Task: estimate the HSE06+D3(BJ)//r²SCAN+rVV10 result for a cluster of 2 niobium atoms on hydroxylated monoclinic HfO$_2$($\bar{1}$11) with 2.3 terminal OH per nm² and 2.3 bridging OH per nm² (most stable cluster geometry obtained, surface reaction not included) (remark: the same calculation in r2SCAN+rVV10 missed its lab check; rests on an intact structure that is metastable against reacting with the surface).
Answer: binding energy per atom relative to isolated adatoms (positive = bound) 0.97 eV, E$_{detach}$ (one atom to an isolated adatom) 1.93 eV and binding energy per atom relative to free atoms (positive = bound) 3.76 eV

Q: What does rev-vdW-DF2 give for a supported Mo_6 cluster on bare GaN(10$\bar{1}$0) (most stable cluster geometry obtained, surface reaction not included) (remark: the same calculation in r2SCAN+rVV10 missed its lab check; the intact adatom is only metastable; a larger cell may hold a lower, longer shape; the flat form isn't level)?
A: The binding energy per atom relative to isolated adatoms (positive = bound) is 1.61 eV and the E$_{detach}$ (one atom to an isolated adatom) is 2.20 eV.

Q: What does r²SCAN+rVV10 give for a 3-atom Nb cluster on bare RuO2(110) (lowest form found, including any reaction with the surface) (remark: this method missed its lab check; it reacts with the surface, and a lower structure may well be missing; the slab's magnetism may be an artefact)?
A: The binding energy per atom relative to isolated adatoms (positive = bound) is -0.69 eV, the per-atom energy with the bulk metal as zero is -2.63 eV and the binding energy per atom relative to free atoms (positive = bound) is 9.39 eV.

Q: What does GGA-PBEsol give for a 2-atom Co cluster on α-cristobalite SiO2(101) with 2.4 OSiMe3 and 2.4 OH per nm² (lowest form found, unreacted with the surface) (remark: the same calculation in r2SCAN+rVV10 missed its lab check; may include a change of the surface itself; an atom lies within the surface; rests on an intact structure that is metastable against reacting with the surface)?
A: The binding energy per atom relative to isolated adatoms (positive = bound) is 1.48 eV and the E$_{detach}$ (one atom to an isolated adatom) is 2.96 eV.

Q: What does r²SCAN+rVV10 give for a supported Bi_2 cluster on bare NiAl(110) (most stable cluster geometry obtained, surface reaction not included) (remark: this method missed its lab check)?
A: The binding energy per atom relative to isolated adatoms (positive = bound) is 0.10 eV, the E$_{detach}$ (one atom to an isolated adatom) is 0.20 eV and the binding energy per atom relative to free atoms (positive = bound) is 3.46 eV.

Task: estimate the GGA-PBEsol result for a supported Bi_6 cluster on bare InP(110) (most stable cluster geometry obtained, surface reaction not included) (remark: the same calculation in r2SCAN+rVV10 missed its lab check).
Answer: binding energy per atom relative to isolated adatoms (positive = bound) 0.78 eV, binding energy per atom relative to free atoms (positive = bound) 2.92 eV, reaction energy for dissociation into adsorbed fragments of 4 and 2 atoms 0.92 eV and reaction energy for dissociation into adsorbed fragments of 3 and 3 atoms 1.74 eV

Q: What does rev-vdW-DF2 give for a 3-atom Fe cluster on Si(111), with one H on each top Si atom (lowest form found, including any reaction with the surface) (remark: the same calculation in r2SCAN+rVV10 missed its lab check; an atom lies within the surface; the lowest form lies wholly beneath the top layer; it reacts with the surface, and a lower structure may well be missing)?
A: The binding energy per atom relative to isolated adatoms (positive = bound) is 0.27 eV, the per-atom energy with the bulk metal as zero is 1.43 eV and the binding energy per atom relative to free atoms (positive = bound) is 3.61 eV.

Q: What does GGA-PBEsol give for a 2-atom In cluster on TiN(111), with a full layer of F in the places of the next N (lowest form found, unreacted with the surface) (remark: the same calculation in r2SCAN+rVV10 missed its lab check; an idealized termination)?
A: The binding energy per atom relative to isolated adatoms (positive = bound) is 0.07 eV, the E$_{detach}$ (one atom to an isolated adatom) is 0.15 eV and the binding energy per atom relative to free atoms (positive = bound) is 0.99 eV.